DFT results

crystal; symmetry; functional; remark; computed VBM–CBM gap [eV]
Sm2Hf2O7; Fd-3m; HSE06; 4f levels left out; 5.22
Th2PaSbO5; P4/nmm; r2SCAN+rVV10; -; 0.00